Q: What does r²SCAN give for ZrTiN2 in No. 59?
A: The electron-phonon resistivity at 300 K is 26.9 micro-ohm cm.

Task: estimate the GGA-PBEsol result for Mo5W3 in No. 123.
Answer: electron-phonon resistivity at 300 K 5.7 micro-ohm cm